Simulation summary

Formula & Space group & Case & Method & m$_L$ (most magnetic element) [Bohr magnetons] & Strain energy [meV per atom] & Longitudinal stress in uniaxial tension (+) or compression (−) [GPa] \\
\hline
Heusler Co$_2$GaMn & Fm-3m & uniaxially strained by -1.6% along [110] & PBEsol & 0.016 & 2.152 & -3.949 \\